bare Ru(0001), reaction Cu(hfac)2 → Cu(hfac)* + hfac* (Cu(hfac)2 = bis(hexafluoroacetylacetonato)copper) at a full inhibitor layer of aniline (bound by aniline → C6H6N* + ½ H2; 1.9 per nm²), 1.57 nm² cell by rev-vdW-DF2//r²SCAN+rVV10 (remark: not checked against measurements) => reaction energy (from the separated reactants to the adsorbed products) -2.78 eV
clean Cu(111), reaction Hf(OiPr)4 → Hf(OiPr)3* + OiPr* (Hf(OiPr)4 = tetraisopropoxohafnium) at a full inhibitor layer of acetic acid (bound by AcOH → C2H3O2* + ½ H2; 6.7 per nm²), 1.48 nm² surface unit cell, gas-phase pressure of 10 Pa by transition-state theory on r²SCAN+rVV10 (remark: not checked against measurements; a higher saddle may lie on the way; a product has no bond to the surface, and might desorb; a surface atom is drawn up, over an unknown barrier; from a constrained structure, not a true saddle; the inhibitors move aside, over an unknown barrier; the product can fall back, so it assumes a further step that takes 1 s; with estimated vibrations) => log10 of the net rate per site in s⁻¹, ignoring competing reactions (150 °C) -26.1, log10 of the net rate per site in s⁻¹, ignoring competing reactions (250 °C) -23.4, log10 of the net rate per site in s⁻¹, ignoring competing reactions (350 °C) -22.1
amorphous HfO₂ surface with an OH density of 6.7 nm⁻², reaction Mo(cht)(CO)3 → Mo(cht)(CO)2* + CO (Mo(cht)(CO)3 = tricarbonyl(cycloheptatriene)molybdenum), 1.19 nm² surface unit cell, gas-phase pressure of 10 Pa by transition-state theory on HSE06-D3(BJ)//r²SCAN+rVV10 (remark: r2SCAN+rVV10 missed its lab check on sticking probabilities; one patch of a glass that a learned potential made; the saddle may be that of another motion) => Arrhenius activation energy of the reaction from the adsorbed state (250 °C) 1.58 eV, log10 of the rate constant of the reaction from the adsorbed state in s⁻¹ (250 °C) -3.2, log10 of the reverse rate constant in s⁻¹ (250 °C) 6.2, log10 of the reaction probability per collision (250 °C) -9.2
clean Ir(111), bis(ethylcyclopentadienyl)ruthenium adsorbed, simulation cell cross-section 1.02 nm² by RPBE//r²SCAN+rVV10 (remark: not checked against measurements; crowded by its periodic images; the adsorbed molecule has a nearly broken bond) => molecular adsorption energy (negative if bound) 0.59 eV
amorphous SiO₂ surface with an OH density of 4.1 nm⁻², reaction O-[C10H23Si]* + HfCl4 → O-HfCl3* + [C10H23Si]Cl at a full inhibitor layer of (dimethylamino)dimethyl(octyl)silane (bound by SiMe2(nOct)(NMe2) + H* → SiC10H23* + C2H7N; 2.8 per nm²), less one molecule per cell,, simulation cell cross-section 1.45 nm² by rev-vdW-DF2//r²SCAN+rVV10 (remark: not checked against measurements; an unconfirmed saddle; one patch of a glass that a learned potential made; the reference layer relaxed to a lower form; the slab has a lower form) => transition-state energy (relative to the separated reactants) 1.34 eV, activation barrier (from the adsorbed state) 2.07 eV
bare C54-TiSi2(001), MoCl5 adsorbed on a full inhibitor layer of ethanol (bound by EtOH → C2H5O* + H*; 5.1 per nm²), less one molecule per cell,, 1.57 nm² cell by r²SCAN+rVV10 (remark: not checked against measurements; the slab has a lower form) => molecular adsorption energy (negative if bound) -2.66 eV
bare W(110), reaction Si2Cl6 → Si(SiCl3)Cl2* + Cl* at a full inhibitor layer of butanethiol (bound by BuSH → C4H9S* + ½ H2; 6.1 per nm²), less one molecule per cell,, 1.48 nm² cell by r²SCAN+rVV10 (remark: not checked against measurements; other bonds change too; the reference layer relaxed to a lower form) => reaction energy (from the separated reactants to the adsorbed products) -0.70 eV
bare (100) face of TiN, (1,3-cyclohexadiene)(p-cymene)ruthenium adsorbed on a full inhibitor layer of acetic acid (bound by AcOH → C2H3O2* + ½ H2; 5.6 per nm²), 1.78 nm² surface unit cell, gas-phase pressure of 10 Pa by transition-state theory on optB88-vdW//r²SCAN+rVV10 (remark: not checked against measurements; with estimated vibrations) => log10 of the equilibrium fractional coverage by the intact molecule, ignoring reactions (250 °C) -7.9